DFT results

Within HSE06 on r2SCAN+rVV10 geometries, layered hexagonal (held flat) AlN with Er on 50% of the cation sites (stress-free, one quasi-random Al24Er24N48 cell) (remark: not checked against measurements) is found to have an energy relative to the wurtzite phase of 140.9 meV per formula unit. Within r2SCAN+rVV10, rock salt AlN with compensating vacancies on 2.08% of the cation sites and compensating vacancies on 2.08% of the N sites (stress-free, Al47N47 cell) (remark: this method missed its lab check) is found to have an energy relative to the wurtzite phase of 242.1 meV per formula unit. rs-Al₀.₆₇Sc₀.₃₃N with 25 cation% Ga (stress-free, one quasi-random Al20Sc16Ga12N48 cell) was studied in r2SCAN+rVV10 (remark: this method missed its lab check), where its energy relative to the wurtzite phase equals 208.7 meV per formula unit. Within HSE06 on r2SCAN+rVV10 geometries, sphalerite-structure GaN:B (16.7 at.% of cations) (stress-free, one quasi-random Ga40B8N48 cell) (remark: not checked against measurements) is found to have an energy relative to the wurtzite phase of 16.8 meV per formula unit.